According to HSE06, BaSrLa4Re8O24 (Pm) has a magnetization M of 0.00 μB/atom.
At the r2SCAN level, GaTiN2 (R-3m) shows an atomic volume of 9.5 Å3/atom.
According to r2SCAN, the FeNiP(10-11) surface (P-62m) has a surface energy γ of 1.56 J/m^2.
According to r2SCAN, Ag2IrWO6 (P-1) (remark: the magnetic order is undecided) has a magnetization M of 0.02 μB/atom.